When the (100) surface of Ti5In2Bi [I4/mmm] (10.4 Å film) is calculated with DFT (LDA), the work function is 4.24 eV.
When a neutral missing Pt atom (site 4 of 4) in NbPt9Zn2 intermetallic [#123] (calculated in a cell of 24 atoms) is calculated with DFT-HSE06, the density of states within about 0.4 eV of the Fermi level is 0.504 states/eV per atom.
We ran DFT-PBEsol on Rb2ZrCl4Br2 [I4/m] (remark: doubtful) and found that its mean electron effective mass is 1.81 m_e.
When PdAuCuSn4 intermetallic [#10] is calculated with DFT-r2SCAN, the density of states within about 0.4 eV of the Fermi level is 0.362 states/eV per atom and the energy of mixing from Pd2CuSn4 and Au2CuSn4 in the R-3m structure is -2.433 meV/atom.